Calculated properties

ordered GeS0.25Se0.25Te0.5 (R3m, #160), neutral Ge-on-S antisite defect (Ge(S)), 32-atom supercell, elemental reference states / AM05 (remark: doubtful: it includes the strain energy of another functional's geometry) / formation energy: 1.49 eV
ordered HfSiTe0.75S0.25 (I4mm, #107) / DFT-PBEsol / ΔE_f: -0.86 eV atom⁻¹
NaCl-type hafnium monocarbide, substitutional Gd impurity at the Hf site (Gd(Hf)), 1 out of 16 / DFT-r2SCAN / density of states within about 0.4 eV of the Fermi energy: 0.151 states/eV per atom / spin polarization around the Fermi energy: 0.61 % / net spin magnetization integrated over the cell: 6.871 Bohr magnetons / maximum spin magnetic moment on a single atom: 6.914 Bohr magnetons
LiRaAgAs2 (I-4m2), Sb substituting for As, 1 in 10 / DFT-HSE06 / ΔE_sub: 0.16 eV
Pd2AuZn (Fm-3m), (110) surface, 11.0 Å film / r2SCAN+SOC / work function Φ: 4.89 eV
thortveitite-type Mn2P2O7 (C2/m) / PBEsol+DMFT (remark: not the ground state) / max. long-lived d moment (PM state): 4.873 Bohr magnetons / largest equal-time local magnetic moment of any d shell: 4.886 Bohr magnetons
LiIO3 (lithium iodate) (P3, #143), neutral H interstitial (H(i)), 30-atom supercell, elemental reference states / DFT-r2SCAN (remark: doubtful: two programs disagree under PBEsol) / formation energy: 1.01 eV
Ta3WCu4Al4 (Cm, #8), neutral vacant Ta site (Va(Ta)) (next to 5 Al, 7 Cu, 3 Ta and 1 W), 36-atom supercell, elemental reference states / DFT-PBEsol / formation energy: 3.70 eV
HfTa3C2 (C2/m, #12) / DFT-PBEsol / ΔE_f: -0.64 eV atom⁻¹
ordered In0.4Ga0.6P0.4Sb0.6 (Cm, #8), (010) facet, 8.5 Å thick / DFT-HSE06 / calculated smallest direct gap: 1.659 eV
TiMoCo6 (Pmm2, #25) / DFT-r2SCAN (remark: doubtful) / V/N: 11.7 Å³ per atom
CoO2 (cobalt dioxide) (R-3m, #166) / DFT (LDA) / magnetization M: 0.25 μB/atom